First-principles data

[DFT-r2SCAN] Ca₃Cu₂In₉ in Immm: L* = 83, color coordinate a* = 0.00, CIELAB b* (+ yellow, − blue) = -3, C*_ab = 3
[DFT-r2SCAN] FeNi₃Ir₂ in P1̄: total magnetic moment per atom = 0.00 μ_B/atom
[DFT-r2SCAN] LiY₃GeS₇ in P6₃: m_e* in the ab plane = 1.6 m₀, m_e* along c = 0.39 m₀
[r2SCAN+rVV10] MnPa₂S₆ in Pnnm: occupied S 3p band center relative to the valence band maximum = -2.54 eV
[DFT-HSE06] KHo(SO₄)₂·H₂O in P2₁/c (remark: 4f levels left out): computed minimum vertical gap between the valence and conduction bands = 7.63 eV
[r2SCAN+rVV10] C14H18N2OS in P-1: cell volume per atom = 9.5 Å³ per atom
[DFT-r2SCAN] La₅Sn₃ in P6₃/mcm, 119Sn Mössbauer spectroscopy: δ_IS (Sn, rel. to CaSnO₃ or SnO₂) = 1.88 mm/s, quadrupole splitting ΔE_Q of Sn = -0.71 mm/s, Sn-site V_zz = 8.42 ×10²¹ V/m², tin electric field gradient (EFG) asymmetry parameter = 0.31
[DFT-r2SCAN] Ba₃Pd₈Pt in R3̄m: ε_2 at 3 eV excluding the intraband (Drude) term = 13, ε_2 at 5 eV excluding the intraband (Drude) term = 6.4
[DFT-r2SCAN] TbFe₂Ge₂ in I4/mmm: ε_2 at 0.5 eV excluding the intraband (Drude) term = 29, ε_2 at 0.75 eV excluding the intraband (Drude) term = 27, ε_2 at 1 eV excluding the intraband (Drude) term = 27, ε_2 at 1.25 eV excluding the intraband (Drude) term = 26, ε_2 at 1.5 eV excluding the intraband (Drude) term = 24, ε_2 at 2 eV excluding the intraband (Drude) term = 15
[DFT-r2SCAN] CoPdPt₃ in C2/m: maximum spin moment within an atomic sphere = 2.29 μ_B
[r2SCAN+rVV10] Ag5Br2Cl5 in P-1: Ag–Cl nearest-neighbor distance = 2.49 Å, Ag–Br nearest-neighbor distance = 2.62 Å
[DFT-r2SCAN] Ti5In2C3 in R-3m: compression modulus = 151 GPa
[r2SCAN+rVV10] Rb₃U₃NpS₈ in R3̄m: DOS at the Fermi level = 0.24 per eV per atom
[DFT-r2SCAN] Ca₃Pd₇Zn₂ in R3̄m: compression modulus = 106 GPa
[DFT-r2SCAN] GdNi₁₂B₆ in R3̄m: B 2p orbital occupancy per atom = 2.7, barycentre of the filled part of the B 2p band referenced to the Fermi energy = -4.69 eV
[r2SCAN+rVV10] barium thiosilicate (Ba₂SiS₄) in P2₁/c: cell volume per atom = 26.6 Å³ per atom
[r2SCAN+rVV10] Ba₂MgSnS₅ in Cmc2₁, 119Sn Mössbauer spectroscopy: δ_IS (Sn, rel. to CaSnO₃ or SnO₂) = 1.35 mm/s, quadrupole splitting ΔE_Q of Sn = 0.60 mm/s, Sn-site V_zz = -6.52 ×10²¹ V/m², tin electric field gradient (EFG) asymmetry parameter = 0.81
[DFT-r2SCAN] PbPu₂O₆ in C2/m: formation enthalpy = -2.59 eV atom⁻¹
[DFT-r2SCAN] MgSi(BO3)2 in R-3: energy separation between the two highest valence bands = 0.00 eV
[DFT-r2SCAN] Mg₃In₁₂Bi in P4/mmm: ε_2 at 0.5 eV excluding the intraband (Drude) term = 209, ε_2 at 0.75 eV excluding the intraband (Drude) term = 124, ε_2 at 1 eV excluding the intraband (Drude) term = 98, ε_2 at 1.25 eV excluding the intraband (Drude) term = 57, ε_2 at 1.5 eV excluding the intraband (Drude) term = 37, ε_2 at 2 eV excluding the intraband (Drude) term = 16
[DFT-r2SCAN] Mg2Pd5Sb in Pbam: ρλ figure of merit along the worst transport axis = 23.4 ×10⁻¹⁶ Ω m²
[DFT-r2SCAN] ScZrRuCu in P4mm: ε_2 at 0.5 eV excluding the intraband (Drude) term = 15, ε_2 at 0.75 eV excluding the intraband (Drude) term = 19, ε_2 at 1 eV excluding the intraband (Drude) term = 25, ε_2 at 1.25 eV excluding the intraband (Drude) term = 23, ε_2 at 1.5 eV excluding the intraband (Drude) term = 23, ε_2 at 2 eV excluding the intraband (Drude) term = 18
[DFT-r2SCAN] NbVB₄ in P6/mmm: volume-normalized absorption cross section of a small nanosphere in water (400–700 nm) = 21 μm²/μm³, volume-normalized absorption cross section of a small nanosphere in water (700–1350 nm) = 3.0 μm²/μm³
[DFT-r2SCAN] Zr₂Co₃Sn₂ in R3m: maximum spin moment within an atomic sphere = 1.46 μ_B
[DFT-r2SCAN] BaNi2Ge in Pmmn: average Bader volume per Ba atom = 28.3 Å³, average Bader volume per Ni atom = 16.2 Å³, average Bader volume per Ge atom = 21.2 Å³
[DFT-r2SCAN] ordered Sr₀.₅Ca₀.₅MgAg₂ in R3̄m (remark: metallic, and in good metals electrons carry most of the heat): bulk modulus divided by modulus of rigidity = 2.09, longitudinal elastic wave velocity (v_l) = 3.42 km s⁻¹, transverse elastic wave velocity v_t = 1.85 km s⁻¹, Debye sound velocity v_D = 2.07 km s⁻¹, Debye temperature = 211 K, minimum lattice thermal conductivity = 0.47 W/m-K
[r2SCAN+rVV10] Tl₃LaSb₂Se₆ in C2/m: Tl 6s orbital occupancy per atom = 1.9, occupied Tl 6s band center relative to the valence band maximum = -4.62 eV, Tl 6p orbital occupancy per atom = 1.0, La 5d orbital occupancy per atom = 1.8, La 4f orbital occupancy per atom = 0.2, occupied La 4f band center relative to the valence band maximum = -1.41 eV
[DFT-r2SCAN] Pd₈CuAl₂ in C2/m: L* = 82, color coordinate a* = 1, CIELAB b* (+ yellow, − blue) = 4, C*_ab = 4
[r2SCAN+rVV10] C4N4S4Cl2 in Pbca: Cl 3p orbital occupancy per atom = 5.0, occupied Cl 3p band center relative to the valence band maximum = -4.39 eV
[r2SCAN+rVV10] (C8H14N2)Cl2 in P-1: computed minimum vertical gap between the valence and conduction bands = 4.36 eV
[DFT-r2SCAN] Ca₂Pd₃ZnAl₄ in P4̄m2: real part of the dielectric constant at a wavelength of 633 nm = -13, imaginary part of the relative permittivity at 633 nm = 11
[r2SCAN+rVV10] Y₈SiBi₃Te₄ in R3̄m: unscreened free-electron (Drude) plasma energy = 3.81 eV, position of the lowest plasmon resonance = 1.08 eV, transparency bandwidth above the plasmon resonance = 0.00 eV, solar absorptance of an opaque sample = 62 %, fraction of daylight transmitted by a 10-nm-thick film = 40 %, spectral width of the hyperbolic regime = 0.00 eV